DFT results

A pair of nitrogen interstitials in Ir in Fm-3m (108 atoms in the defect-free supercell) was studied in r2SCAN, where its distance between the two nitrogen atoms in the most energetically favorable arrangement found equals 3.26 Å.

NbPS in Immm (r2SCAN-relaxed structure, a < b < c) was studied in HSE06 + Boltzmann transport with a constant mean free path (remark: the same calculation in r2SCAN missed its lab check; so anisotropic that a polycrystal's value can lie far from the mean), where its ordinary Hall effect (OHE) coefficient in a weak a-axis magnetic field at 295 K (negative for electrons) equals -0.016 ×10⁻¹⁰ m³/C, its initial slope dρ_H/dB of the ordinary Hall resistivity for B ∥ b at 295 K (negative if electron-like) equals -22.0 ×10⁻¹⁰ m³/C, its low-field ordinary Hall coefficient RH at 295 K for B ∥ c equals -3.35 ×10⁻¹⁰ m³/C and its ordinary ⟨RH⟩ (295 K, B → 0, orientation average) equals -8.47 ×10⁻¹⁰ m³/C.

Within HSE06 on r2SCAN+rVV10 geometries, Mg-doped wurtzite ZnO with Mg on 66.7% of cation sites ((0001) layer, +2% biaxial strain, one quasi-random Mg32Zn16O48 structure, lowest polarization-inversion path found with no constraint on the path, 48 formula units) is found to have a calculated E_gap (at the transition state) of 4.14 eV.

the second intermediate in the aqueous cleavage of the Si-Si bond of Si(OH)-Si across the dimer of a nine-atom cage cut from Si(100) and capped with H (a cluster model of silicon) by HF2⁻ (3 further explicit waters, etchant at 1 mol/L, associative path; at this point: with the bond broken and a new group on the center) was studied in ωB97M-V/SMD//B3LYP-D4, where its IAO partial charge of the central Si equals 1.15 e, its net atomic charge of the leaving Si from IAO population analysis equals -0.43 e and its Wiberg bond index (WBI) for the new Si-F bond equals 0.61.

gaseous GaCl(NH3)⁺ (doublet, cation of: amminechlorogallium) was studied in ωB97X-D3(BJ), where its R_Ga–Cl equals 2.102 Å, its R_Ga–N equals 2.081 Å and its chlorine–gallium–nitrogen angle equals 106 degrees.

Within HSE06 on r2SCAN geometries, an O atom (neighbours Zn at 1.95 Å (which has 4 O), Zn at 2.02 Å (5 O), Zn at 2.11 Å (3 O), In at 2.36 Å (6 O); 3.53 Å from the defect) at an O vacancy holding one H (charge 0; as H on metal; the missing O was bonded to 1 Ga and 2 Zn; nearest metals Ga at 1.8 Å, Zn at 2.1 Å, Zn at 2.7 Å, Zn at 2.8 Å and Zn at 3.7 Å) in amorphous In-Ga-Zn oxide (In:Ga:Zn = 1:1:2) (remark: a learned potential made the glass; it may ionize in a larger cell; this form is never the stable one in HSE06) is found to have a s-projected atomic spin population (PAW sphere) of 0.012 electrons and a p-electron spin moment of the atom within its PAW sphere of 0.049 electrons.

Within ωB97M-V/SMD//B3LYP-D4, the oxidation of the Ge-Si bond in the SiGe cluster model Ge(SiH3)2(OH)-SiH3 by aqueous peracetic acid (multistep oxidation in 1 M etchant with 3 extra explicit solvent waters) (remark: this method missed its lab check) is found to have a complexation free energy at 25 °C (reactant complex minus separated reactants) of 16.9 kJ/mol, a free energy of the intermediate before bond cleavage with respect to the isolated reactants at 25 °C of 53.1 kJ/mol, a Gibbs energy of the second transition state relative to the separated reactants (Ge-O forms, Ge-Si breaks and O-O breaks, 25 °C) of 68.8 kJ/mol and a G(product complex) − G(separated reactants) at 25 °C of -427.4 kJ/mol.

Within r2SCAN, an O atom (bonded to 1 In, 1 Ga and 1 Zn; 3.36 Å from the defect) at interstitial H (charge -1; as a hydroxyl; nearest metals Zn at 2.1 Å, Ga at 2.3 Å, Ga at 2.5 Å, In at 2.9 Å and In at 3.2 Å) in amorphous InGaZnO4 cooled from the melt at 270 K/ps (remark: not checked against measurements; a learned potential made the glass; metals trap two of the electrons, and in HSE06 such forms are almost never as stable as charge +1; includes a lasting rearrangement of the glass; without the cell's charged background, about 0.2 eV higher per unit of positive charge; with the core hole its sign may differ) is found to have an O 1s binding energy shift in the initial-state approximation, relative to the O mean in the pristine film of -0.65 eV and an initial-state contribution to the O 1s binding energy shift, referenced to the same atom with no defect present of -0.47 eV.

Within HSE06 + Boltzmann transport with a constant mean free path, α-HfSb2 (r2SCAN-relaxed structure, c < a < b) (remark: the same calculation in r2SCAN missed its lab check; the mean Hall coefficient's sign depends on the scattering that is assumed; so anisotropic that a polycrystal's value can lie far from the mean) is found to have an ordinary Hall effect (OHE) coefficient in a weak a-axis magnetic field at 295 K (negative for electrons) of 46.9 ×10⁻¹⁰ m³/C, an initial slope dρ_H/dB of the ordinary Hall resistivity for B ∥ b at 295 K (negative if electron-like) of 51.5 ×10⁻¹⁰ m³/C, a low-field ordinary Hall coefficient RH at 295 K for B ∥ c of 11.7 ×10⁻¹⁰ m³/C and an ordinary ⟨RH⟩ (295 K, B → 0, orientation average) of 36.7 ×10⁻¹⁰ m³/C.

Within r2SCAN+rVV10, the band of the symmetric C-H stretch of CH3 bonded to Si (2 modes per cell) at the reacting site after the step O-H* + O-SiMe2(NMe2)* → (O)2SiMe2* + HNMe2 (earlier: SiMe2(NMe2)2 binds at O-H and loses NMe2 as HNMe2) on a-SiO2 with 4.1 surface OH sites per nm² (lateral cell size 1.5 nm²) (remark: such values missed their lab check in r2SCAN+rVV10; one small patch, and a learned potential made the glass; the product may have lower forms) is found to have a mean harmonic wavenumber weighted by IR intensity of 3023 cm-1, an anharmonic wavenumber estimated from a Morse potential of 2897 cm-1 and a harmonic wavenumber with deuterium substituted for hydrogen of 2173 cm-1.

Within rev-vdW-DF2//r2SCAN+rVV10, the reaction RuO4 → RuO4* (between the inhibitors) at a full inhibitor layer of butylamine (bound by BuNH2 → C4H10N* + ½ H2; 6.1 per nm²) on clean Cu(111) (lateral cell area: 1.48 nm²) (remark: not checked against measurements; the adsorbed precursor is ionized, so this holds only at about one per cell; the top may be a constrained point on the way into the layer) is found to have an energy barrier with respect to the adsorbed state of 1.77 eV.

Within PBE0-D3(BJ)/SMD//B3LYP-D4 with no outer waters, the aqueous conversion of [Si(OH)3(H2O)2]⁺ (trigonal bipyramidal, singlet) to [Si(OH)3(H2O)]⁺ (tetrahedral, singlet) (balanced by liquid water) (remark: not checked against measurements) is found to have a ΔG⦵ at 25 °C of 6.5 kJ/mol.

gaseous SeBr2 (name: selenium dibromide) was studied in CCSD(T)//ωB97X-D3(BJ) (remark: not checked against measurements), where its VIE equals 9.02 eV, its adiabatic IE equals 8.99 eV, its electron affinity at the fixed neutral geometry equals 1.03 eV, its EA (adiabatic) equals 2.45 eV and its anion VDE equals 3.65 eV.

CaPb3 in Pm-3m (at the r2SCAN equilibrium geometry) was studied in PBEsol + Boltzmann transport with a constant relaxation time (remark: the same calculation in r2SCAN missed its lab check on Hall coefficients for a constant mean free path; the lattice has imaginary phonons at 295 K in one or more functionals), where its ordinary Hall effect (OHE) coefficient at 295 K (weak field, negative for electrons) equals -7.38 ×10⁻¹⁰ m³/C.

Within LDA on r2SCAN+rVV10 geometries, Mg_Hf at the 180° domain wall on (010) in polar orthorhombic Hf0.5Zr0.5O2 (space group Pca2_1) (Pbca-type DW (tetragonal-mode reversal, no polar-layer shift), alternating (001) cation planes, charge state -2, defect site (0, 0, 0) of the nonpolar parent, 53 Å² of DW per defect, DW migration with O crossing the cation plane) (remark: not checked against measurements; uncorrected for its images' field, which can attract the wall) is found to have an energy barrier for the domain wall to step through the defect in the easier direction of 0.851 eV, an energy barrier for the DW to step through the point defect, hard direction of motion of 0.910 eV, an overall DW propagation barrier across the defect site (easier direction) of 0.879 eV and an overall energy barrier for the domain wall to pass the defect, harder direction of 0.910 eV.

Al-terminated θ-CuAl2(001) with one Cu atom 3.5 Å below the surface replaced by Ta was studied in r2SCAN+rVV10 on rescaled rev-vdW-DF2 geometries (remark: the same calculation in rev-vdW-DF2 missed its lab check on pure metals; a whole plane shifted sideways, so it may depend on the slab's size), where its E_f(Ta_Cu) with respect to solid Ta and Cu equals 2.13 eV.

Within r2SCAN-D4//ωB97X-D3(BJ), the gas-phase dissociative ionization e⁻ + GaCl(NMe3) → Ga(NMe3)⁺ + Cl + 2 e⁻ (remark: not checked against measurements) is found to have a thermochemical threshold at 0 K of 9.67 eV.

a coplanar Se vacancy pair on neighbouring sites in free-standing 1T-ZrSe2 monolayer was studied in rev-vdW-DF2 (remark: a further charge may be stable), where its preferred charge state when the Fermi level lies at the middle of the band gap equals 1 e.

A Ga atom (bonded to 4 O; 2.67 Å from the defect) at interstitial H (charge -1; as H on metal; nearest metals Zn at 1.6 Å, In at 2.1 Å, Ga at 2.7 Å, In at 2.8 Å and In at 3.3 Å) in amorphous In-Ga-Zn oxide (In:Ga:Zn = 2:2:1) was studied in r2SCAN (remark: not checked against measurements; a learned potential made the glass; usually not the lowest form at this charge; includes a lasting rearrangement of the glass; without the cell's charged background, about 0.2 eV higher per unit of positive charge; with the core hole its sign may differ), where its Ga 1s binding energy shift in the initial-state approximation, relative to the Ga mean in the pristine film equals 0.07 eV and its initial-state contribution to the Ga 1s binding energy shift, referenced to the same atom with no defect present equals -0.34 eV.

Within HSE06, an O vacancy (charge +1; the missing O was bonded to 2 Ga and 2 Zn; nearest metals Ga at 2.0 Å, Ga at 2.1 Å, Zn at 2.5 Å, Zn at 2.7 Å and Ga at 3.1 Å) in non-crystalline Ga-Zn oxide of metal composition Ga:Zn = 5:1 (remark: not checked against measurements; a learned potential made the glass) is found to have a relative energy E_rel (zero at the mean of the two neighboring charge states, positive for a never-stable form) of 0.39 eV.

the gas-phase reaction SiCl3(CH2CH2CH3) + Si(NH2)4 → Si(NH2)3(NHSiCl2(CH2CH2CH3)) + HCl (second reactant: a molecular model of an amino group; surface modeled: silicon nitride) was studied in PBE0-D3(BJ)//ωB97X-D3(BJ) (remark: not checked against measurements), where its enthalpy of the singlet transition state for step 2 of 2 relative to the separated reactants at 298 K equals -18.1 kJ/mol.

A C atom (bonded to 3 H and C) of intact adsorbed acetylacetone (enol) on bare Ru(0001) (coverage 0.99 per nm²) was studied in RPBE ΔSCF on r2SCAN+rVV10 geometries (remark: its lab check passed, but had no case like this), where its C 1s XPS peak position on a Fermi-referenced binding-energy scale calibrated with one measured line equals 284.78 eV.

Within PBEsol (partly with r2SCAN force constants) + T-matrix and Boltzmann transport, C on O's site in monoclinic HfO2 in P21/c (threefold O site, charge +4, C relaxed off the site, like an interstitial beside a vacancy, no free-carrier scattering, 1e20 defects/cm³) (remark: the same calculation in r2SCAN missed its lab check on dopants that give free carriers; the defect's scattering is probably a little low; the host's anharmonic force constants fit less well than usual) is found to have a ⟨τph-def⁻¹⟩ at 1.5 THz (IFC perturbation only) of 20 ns⁻¹, a ⟨τph-def⁻¹⟩ at 2 THz (IFC perturbation only) of 77 ns⁻¹, a ⟨τph-def⁻¹⟩ at 3 THz (IFC perturbation only) of 120 ns⁻¹, a ⟨τph-def⁻¹⟩ at 4 THz (IFC perturbation only) of 130 ns⁻¹, a ⟨τph-def⁻¹⟩ at 6 THz (IFC perturbation only) of 160 ns⁻¹ and a ⟨τph-def⁻¹⟩ at 8 THz (IFC perturbation only) of 170 ns⁻¹.

The complex formed by substitutional sulfur and the vacancy in Si (charge +1, spin 1/2, about Cs symmetry, nucleus: Si with 4 Si at 2.35 to 2.36 Å, 5.89 Å from the atom with the most spin) was studied in DD-PBE0 on HSE06 geometries (remark: the isotropic part lacks core polarization), where its ²⁹Si isotropic hf coupling (Axx + Ayy + Azz)/3 equals -11.6 MHz and its anisotropic HF interaction constant b for ²⁹Si (defined by A∥ = a + 2b) equals -1.80 MHz.